{"compound": "monoclinic ZrPd6Au2", "space_group": "C2/m, #12", "system": "(100) surface, 12.6 Å film", "method": "HSE06 hybrid DFT", "remark": "doubtful: it includes the strain energy of another functional's geometry", "E_surf [J/m²]": 1.49}